bare Ru(0001) slab, reaction Ti(NMe2)4 → C8H23N4Ti* + H* (by C-H scission; Ti(NMe2)4 = tetrakis(dimethylamido)titanium) at a full inhibitor layer of aniline (bound by aniline → C6H6N* + ½ H2; 1.9 per nm²), A = 1.57 nm² per cell; rev-vdW-DF2//r2SCAN+rVV10 (remark: not checked against measurements); transition-state energy (relative to the separated reactants) -0.10 eV; activation barrier (from the adsorbed state) 0.72 eV; shift of the transition-state energy by the inhibitor (inhibited less uninhibited surface, each at its best site) 2.55 eV; reaction energy (from the separated reactants to the adsorbed products) -0.81 eV